According to GFN1-xTB (tight binding), PbGeSi4N8 (space group Pm) has a volume of 12 A^3/atom.